Simulation summary

Task: estimate the r²SCAN+D3(BJ) result for trigonal PtPdTe3S (P3m1) (remark: doubtful: the average over energy may be far from the value at the Fermi level itself, and can even change the other way).
Answer: density of states within about 0.2 eV of the Fermi level 0.461 states/eV per atom

Q: What does r²SCAN give for orthorhombic Cu2HgSnS2Te2 (Fmm2)?
A: The density of states within about 0.4 eV of the Fermi level is 0.149 states/eV per atom.

Task: estimate the GGA-PBEsol result for a neutral missing Co atom (site 1 of 3) in orthorhombic NbWMoCo5 (Amm2) (32-atom cell, from the pure elements).
Answer: formation energy 1.20 eV

Q: What does MACE-MPA-0 (machine-learned potential) give for monoclinic In3AlGaPAs4 (C2)?
A: The longitudinal speed of sound in a polycrystal is 4.437 km/s, the transverse speed of sound in a polycrystal is 2.317 km/s and the elastic Debye temperature is 258.7 K.

Q: What does SCAN0 give for a vanadium substitutional on Mo in monoclinic Rb2MoO2S2 (C2/c) (1 in 4) (remark: doubtful)?
A: The calculated widest gap near the Fermi level is 2.640 eV.

Q: What does MACE-MPA-0 (machine-learned potential) give for a (100)-oriented surface of beta-AgAlO2 (10.7 Å film)?
A: The surface energy is 0.98 J/m2.

Q: What does GGA-PBEsol give for tetragonal MgLa2Y (P4mm)?
A: The elastic constant C13 is 28.82 GPa, the elastic constant C33 is 41.81 GPa, the elastic constant C44 is 34.92 GPa, the Poisson's ratio (Hill average) is 0.237, the longitudinal speed of sound in a polycrystal is 3.416 km/s and the transverse speed of sound in a polycrystal is 2.006 km/s.

Task: estimate the r²SCAN result for tetragonal Mg4HfZrPb2 (P4/mmm).
Answer: volume 21.9 Å³/atom

Task: estimate the MS2 result for monoclinic GeO2 (C2/m) (remark: doubtful: it includes the strain energy of another functional's geometry).
Answer: formation energy -1.70 eV/atom
In experiments on GeO2 (phase not stated), the formation enthalpy is -2 eV/atom (298 K).

Task: estimate the GGA-PBEsol result for the (100) surface of NpCuPO (P4/nmm) (7.4 Å film).
Answer: magnetic moment 0.78 μB/atom

Q: What does r²SCAN give for a neutral missing Ir atom in rhombohedral Fe6IrGa (R-3m) (32-atom cell)?
A: The mean outward shift of the defect site's first shell of neighbours is -0.127 Å and the largest shift of a host atom is 0.130 Å.

Q: What does PET-OMat-S (machine-learned potential) give for the (010) surface of BaZnIn (C2/m) (5.0 Å film)?
A: The surface energy is 0.46 J/m2.